Computed values

Ti on Al's site in Al4Sb3As [P-43m] (an ordered alloy) was studied in HSE06 hybrid DFT, where its shortest Ti–As separation, defect charge -1 equals 2.60 angstrom and its Ti displacement from the ideal lattice site, charge state -1 equals 0.12 angstrom.